With rev-vdW-DF2, we obtain for NiCl2* dissociation to NiCl* + Cl* at the (111) surface of nickel a Ni-Cl separation at the saddle point for the dissociating bond of 2.81 Å, a TS imaginary mode frequency with a frozen slab (absolute value) of 80 cm^-1, a net QTAIM charge on the adsorbate in the transition state of -0.59 e and a zero-point energy contribution to the forward activation barrier of -0.01 eV.